Computed values

perovskite-type BaZrO3 with 2 Bi and 1 vacancy, both on the Ba sublattice, per 8 formula units (stress-free P4mm structure, most stable ordering found, pseudocubic frame with a ≤ b ≤ c) was studied in DFT-LDA (remark: not checked against measurements; includes local shifts around the defects), where its avg. Zr polar shift ∥ a equals 0.000 Å, its mean Zr polar displacement along the b axis equals 0.000 Å, its mean Zr polar displacement ⟨uc⟩ equals 0.117 Å and its ionic polarization calculated from formal charges equals 26.8 μC cm⁻². Within r²SCAN ΔSCF on r²SCAN+rVV10 geometries, a Zr atom (in a molecule with no bond to the surface; bonded to 4 N) of intact adsorbed Zr(NMe2)4 on α-cristobalite SiO2(101) with 2.4 OSiMe3 and 2.4 OH per nm² (coverage 0.61 per nm²) (remark: its lab check passed, but had no case like this; one of several forms of this termination; its calibration, in a metal, may not carry over; less sure for a transition metal in a compound) is found to have a binding energy Eb of the zirconium 3d5/2 level with respect to the vacuum level of the surface without adsorbates (calibrated to one measured line) of 184.58 eV. one Ne atom on free-standing single-layer 1H-MoSe2 bearing one top-face O-for-Se substitution (at the equilibrium physisorption site on the top side) was studied in HSE06-D3(BJ) on r²SCAN+rVV10 geometries, where its theoretical occupied–unoccupied gap at the Brillouin-zone centre (81-atom periodic sheet) equals 1.89 eV. Within rev-vdW-DF2//r²SCAN+rVV10, the removal of one surface atom as SnBr4(g) on initially bare (110)-oriented rutile SnO2 after replacement of 4.7 × 10¹⁴ O atoms/cm² with 2 Br per atom removed (surface unit cell of 1.29 nm²) (remark: not checked against measurements; an upper bound; sensitive to the slab's thickness) is found to have a lowest removal energy found among the sites, with any ligands supplied by the surface of 1.49 eV. Within PBEsol ΔSCF on r²SCAN+rVV10 geometries, a surface O atom (bonded to 2 Hf, and to C of the adsorbate; level with the adsorbate-free surface's top heavy atom) beside intact adsorbed EtCOOH on HfO2(-111) (monoclinic, clean surface) (surface coverage 0.76 nm⁻²) (remark: its lab check passed, but had no case like this; at best metastable, as a reacted form is lower; a bond of the surface opens) is found to have a binding energy Eb of the oxygen 1s level with respect to the vacuum level of the surface without adsorbates (calibrated to one measured line) of 536.90 eV and an O 1s core-level shift with respect to the substrate line of 1.25 eV. Within ωB97X-D3(BJ), the gas-phase ligand exchange Cu(acac)2 + Al(CH3)3 → Cu(acac)(CH3) + Al(acac)(CH3)2 (acac: acetylacetonate) is found to have a Cu–O bond distance (reacting bond, first reactant) of 1.92 Å, a MBO(Cu–O) for the reacting bond in the first reactant of 1.16, a Hirshfeld atomic charge on copper in reactant 1 of 0.65 e, a length of the reacting Al–C bond in the second reactant of 1.96 Å, a Mayer bond order of the reacting Al-C bond in the second reactant of 1.05 and a q_Hirshfeld(Al) in reactant 2 of 0.59 e. CdTe (space group F-43m) doped with 4.5×10²⁰ cm⁻³ I occupying 3.12% of the Te sublattice (neutral dopants in a periodic supercell, lattice constants fixed at the undoped r2SCAN+rVV10 values, without SOC) was studied in TASK on r²SCAN geometries (remark: not checked against measurements), where its rigid-band Fermi level above the CBM of the pristine host at the same electron density equals 0.881 eV and its g(EF) of the undoped host in the rigid-band model at equal electron concentration equals 1.6e+21 per eV per cm³. Within TASK on r²SCAN geometries, InSb (F-43m) with Pb on 3.12% of the In sites (4.5×10²⁰ cm⁻³) (periodic array of neutral dopants, at the undoped r2SCAN+rVV10 lattice, no spin-orbit coupling) (remark: not checked against measurements; its carriers are neither clearly free nor bound) is found to have a shift of the valence band maximum on doping, referenced to the host atomic cores of -0.010 eV, a band-unfolding weight of the VBM state of 100 %, a projection of the VBM state onto Pb of 0.6 % and a valence-band-edge spin splitting ΔEv (minority − majority) of 0.014 eV. interstitial O in amorphous In-Ga-Zn oxide (In:Ga:Zn = 2:3:1) (at a site where it rests at charge 0 as a peroxide ion, with O bonded to Ga at 2.09 Å, In at 2.26 Å, In at 2.42 Å, and O bonded to In at 2.18 Å, In at 2.28 Å) was studied in DD-PBE0 (remark: a learned potential made the glass; not checked against measurements, and a related check on crystals missed; a single hole may be bound too weakly; one site in one model; includes a lasting rearrangement of the glass; a lower form of another sort isn't counted), where its effective correlation energy U equals -0.93 eV. Within r²SCAN+rVV10, the reaction Zr(CH3COO)* + 3 F* → Zr vacancy + ZrF3(CH3COO)(g) at a top Zr atom (originally bonded to 6 F; already out on the surface, 6.4 Å from its lattice site) on fluorinated monoclinic ZrO2(-111), with 18.0 F per nm² (in a rebuilt form of the surface, 1.33 nm² cell) (remark: not checked against measurements; the surface has many rebuilt forms, and lower ones may exist; the surface is metastable, as it has a lower form) is found to have an etch product desorption energy of 3.17 eV. A pair made of magnesium substituting for silicon and a silicon-on-carbon antisite defect in 4H-carborundum in P6_3mc (4H polytype, charge +3, Cs symmetry, local vibrational mode: the 3rd highest of 4, mostly of atoms other than the defect's Si, in a phonon gap) was studied in DFT (r2SCAN) (remark: its lab check passed, but had no case like this), where its Δν_harm (¹²C→¹³C, one C at 1.97 Å from defect Si) equals -11.1 cm-1. Within rev-vdW-DF2, an ordered monolayer of the carboxylic acid C12H24O3 (R-COOH → RCOO* + ½ H2, R = 11-hydroxyundecyl) on clean aluminum (111) surface (remark: not checked against measurements; a thicker slab binds a little more weakly; a small difference, which magnifies errors) is found to have a grafting energy per additional molecule between grafting densities of 3.63 and 4.15 nm⁻² (negative = favourable) of -2.6 eV and a grafting energy per additional molecule between grafting densities of 4.15 and 4.84 nm⁻² (negative = favourable) of -2.7 eV. Within optB86b-vdW on r²SCAN geometries, W migration by the interstitial mechanism in RhSi in Pnma (axes b < a < c) (remark: not checked against measurements) is found to have an energy barrier for migration parallel to [010] of 1.01 eV, an Em in the (100) plane of 1.36 eV, a migration energy for three-dimensional diffusion of 1.40 eV, a formation energy of the highest transition state for W migration, referenced to bulk W of 5.43 eV, an energy cost of the true interstitial over the most stable form, where it replaces a host atom on its site of 0.44 eV and a migration barrier for purely interstitial diffusion, without occupying a host lattice site of 0.56 eV. the product complex (PC) for the ligand exchange WCl5(g) + GeH4(g) → WHCl4(g) + GeH3Cl(g) (S = 1/2) was studied in PW6B95-D3(BJ)//ωB97X-D3(BJ) (remark: not checked against measurements; strong spin-orbit coupling is left out), where its relative enthalpy at 298 K (vs. separated reactants) equals -4.8 kJ/mol. Within hybrid DFT (HSE06), a pair made of nitrogen substituting for arsenic and sulfur substituting for arsenic in ZB gallium monoarsenide (charge 0, spin 1/2, about Cs symmetry, nucleus: Ga with 4 As at 2.45 to 2.47 Å, 4.36 Å from the atom with the most spin, mean of 2 alike) (remark: this charge is never the stable one; probably depends on the cell's size) is found to have a N↑ − N↓ in the atom's Voronoi cell of 0.016 electrons, a net s-electron spin within the atom's projector augmented-wave sphere of 0.006 electrons, a p-orbital spin population in the atom's PAW sphere of 0.005 electrons and a d-projected spin magnetization within the atom's PAW sphere of 0.002 electrons. Within r²SCAN+rVV10, the band of the symmetric Si-H stretch of SiH3 bonded to Si (one mode per cell) at the reacting site after the step SiH3CH3(g) → SiH3* + CH3* (at the two atoms of one dimer (bare Si and bare Si)) on Si(001)-2×1 with adsorbed H on all spectator sites (2.4 nm² supercell) (remark: the product may have lower forms) is found to have a harmonic vibrational frequency of 2191 cm-1, a fundamental frequency in the Morse oscillator model of 2113 cm-1 and a vibrational wavenumber in the harmonic approximation with hydrogen exchanged for deuterium of 1559 cm-1. Within detailed balance with unit sticking on rev-vdW-DF2, adsorbed SiBr3N(CH3)2 on ZrSi2(021) (axes c < a < b) with Si termination (remark: this method missed its lab check on binding energies) is found to have a log10 of the thermal desorption rate constant k_des in s⁻¹ at 200 °C of 10.7, a log10 of the thermal desorption rate constant k_des in s⁻¹ at 300 °C of 11.9 and a log10 of the thermal desorption rate constant k_des in s⁻¹ at 400 °C of 12.8. aqueous-phase Si–H bond breaking induced by F⁻ in the SiH(SiH3)F–H cluster representing Si (3 added explicit waters, c(etchant) = 1 mol/L, along the associative path) was studied in ωB97M-V/C-PCM//B3LYP-D4 (remark: this method missed its lab check), where its overall free-energy barrier ΔG‡ (25 °C, largest climb from the reactants or any earlier minimum) equals 93.1 kJ/mol and its log10 k (Eyring, per bond, k in s⁻¹, 25 °C, 1 M etchant) equals -3.5. Within ωB97M-V/SMD//B3LYP-D4, the second transition state in the aqueous cleavage of the Si-Si bond of SiF3-SiH3 (a cluster model of silicon) by HF with H3O⁺ (3 further explicit waters, etchant at 1 mol/L, its parts already together, associative path; at this point: Si-Si breaks and H transfer) is found to have a Wiberg bond index of the Si–Si bond to the leaving group of 0.20, a net atomic charge of the silicon centre from intrinsic atomic orbitals of 2.11 e and a leaving Si atom charge (IAO) of -0.15 e. platinum dialuminide in Fm-3m (fluorite-type, (001)[110] shear at a fixed pressure of 4 GPa, other stresses relaxed, stresses and strains counted from the 4 GPa hydrostatic state) was studied in DFT (r2SCAN) (remark: past the first instability in r2SCAN), where its shortest interatomic distance d(Al–Al) at the highest stress for pairs that were neighbours before straining equals 2.66 Å, its max. Al-Al interatomic distance at max. stress (zero-strain neighbor list) equals 3.61 Å, its smallest platinum–aluminum separation at maximum stress between atoms that were neighbours at zero strain equals 2.47 Å and its length of the longest original Pt–Al bond at the stress maximum equals 2.76 Å. Within LAK on r²SCAN geometries, an O atom (bonded to 3 In and 1 Zn; 2.93 Å from the defect) at an O vacancy (charge +2; the missing O was bonded to 4 In; nearest metals In at 2.3 Å, In at 2.5 Å, In at 2.6 Å, Zn at 3.2 Å and In at 3.4 Å) in amorphous In-Ga-Zn oxide (In:Ga:Zn = 4:2:3) (remark: such values missed their lab check; a learned potential made the glass) is found to have an oxygen-17 quadrupolar coupling C_Q of 2.82 MHz. An H atom (neighbours Zn at 1.56 Å (which has 3 O); nearest O at 2.53 and 2.81 Å) at an O vacancy holding two H (charge 0; as two H on metals; the missing O was bonded to 3 In and 1 Zn; nearest metals In at 2.0 Å, In at 2.1 Å, Zn at 2.5 Å, In at 2.6 Å and Zn at 3.2 Å) in a-InGaZnO (In:Ga:Zn = 2:1:3) was studied in LAK on r²SCAN geometries (remark: such values missed their lab check, which had only other elements; a learned potential made the glass), where its C_Q(²H) equals 0.071 MHz and its electric field gradient asymmetry parameter equals 0.03. S bound to the O vacancy in ruthenia in P4_2/mnm (S adjacent to 3 Ru and 1 O, including the cost of creating the O vacancy, relative to gas-phase S2 and pure oxygen) was studied in DFT (r2SCAN) (remark: not checked against measurements; run without spin, though r2SCAN would give the crystal moments), where its heat of solution without zero-point correction equals 2.34 eV and its ZPE-corrected solution energy equals 2.40 eV. Within r²SCAN on HSE06 geometries, Li on Ga's site next to Zr on Ga's site in β-Ga2O3 in C2/m (charge 0, spin 1/2, on the Ga site with 4 O at a mean 1.84 Å and the Ga site with 6 O at a mean 2.00 Å, about C1 symmetry, nucleus: Ga with 6 O at 1.92 to 2.07 Å, 2.0 Å from the atom with the most spin) (remark: the isotropic part lacks core polarization; in a test radical the isotropic part was over 25% off the all-electron value) is found to have a gallium-69 contact hyperfine constant of -59.1 MHz and an anisotropic part (A∥ − a_iso)/2 of the ⁶⁹Ga hyperfine interaction of -0.58 MHz. An O atom (bonded to 4 In; 3.35 Å from the defect) at interstitial H (charge -1; as H on metal; nearest metals Zn at 1.7 Å, In at 1.9 Å, In at 2.7 Å, In at 3.3 Å and Ga at 3.3 Å) in amorphous In-Ga-Zn oxide (In:Ga:Zn = 5:1:3) was studied in DFT (r2SCAN) (remark: such values missed their lab check; a learned potential made the glass; usually not the lowest form at this charge), where its oxygen-17 quadrupolar coupling C_Q equals 2.18 MHz and its electric field gradient asymmetry parameter equals 0.20. The etch step (*Ge)2GeBr2 + HBr(g) → (*Ge)GeBr3 + *GeH (HBr breaking the Ge-Ge back bond; once the site has reacted with 1 HBr) on Ge(111) with a monolayer of H (one on each outermost Ge atom) (1.25 nm² supercell) was studied in rev-vdW-DF2//r²SCAN+rVV10 (remark: not checked against measurements), where its energy change on adsorption of the intact reactant (negative if bound) equals -0.28 eV and its energy change on forming the product from the separated reactants equals -0.16 eV. Al(C2H4NO2)(H2O)4²⁺ (aq) (octahedral, singlet, ligand bound by 1 amine N and 1 carboxyl O; ligand, in any protonation state: glycinate) was studied in ωB97M-V/SMD//B3LYP-D4 with 12 explicit outer waters, where its total IAO charge on the outer water molecules equals 0.62 e. the gas-phase dissociation Nb(tBu)Cl4⁺ (in loosely held pieces) → Nb(tBu)Cl3⁺ + Cl was studied in ωB97M-V//ωB97X-D3(BJ) (remark: not checked against measurements), where its 0 K dissociation energy equals 2.61 eV. A pair made of nitrogen substituting for phosphorus and oxygen substituting for phosphorus in zinc-blende indium monophosphide in F-43m (charge 0, spin 1/2, about Cs symmetry, nucleus: P with 4 In at 2.55 to 2.60 Å, 4.44 Å from the atom with the most spin, mean of 2 alike) was studied in PBEsol on HSE06 geometries (remark: the isotropic part lacks core polarization; in a test radical the isotropic part was over 25% off the all-electron value), where its ³¹P Fermi contact hyperfine constant equals 50.4 MHz and its anisotropic part of the ³¹P hyperfine tensor, (A∥ − a_iso)/2 equals 4.35 MHz. Bi on Si's site in β-Si3N4 in P63/m (charge 0, spin 1/2, about Cs symmetry, nucleus: Si with 4 N at 1.69 to 1.76 Å, 3.97 Å from the atom with the most spin) was studied in r²SCAN on HSE06 geometries (remark: this charge is never the stable one; the isotropic part lacks core polarization), where its isotropic ²⁹Si hyperfine parameter A_iso equals 4.89 MHz and its b(²⁹Si) (A∥ = a + 2b) equals -0.89 MHz. Within ωB97M-V//ωB97X-D3(BJ), gaseous YH(OiPr)2 (name: hydridodiisopropoxoyttrium) is found to have a H 1s component of the MO emptied upon vertical ionization of 65 %, an O 2p component of the MO emptied upon vertical ionization of 13 %, an Y 5s component of the MO emptied upon vertical ionization of 10 %, an Y 4d component of the MO emptied upon vertical ionization of 5 %, a fraction of the vertically ionized orbital outside the occupied free-atom shells of 4 % and a root-mean-square radius of the orbital emptied on vertical ionisation of 1.8 Å. a Si dangling bond (backed by two Si and one Ge) near the interface of SiO2 on Si0.75Ge0.25(110) strained to Si (0.8 Å into the Si0.75Ge0.25 from interface 2, total charge +1, reaction: Si-H + H in a bond of the channel → bare Si + H2) was studied in DFT (r2SCAN) (remark: one path at one site in one model; the same calculation in HSE06 missed its lab check), where its reverse activation energy equals 0.61 eV.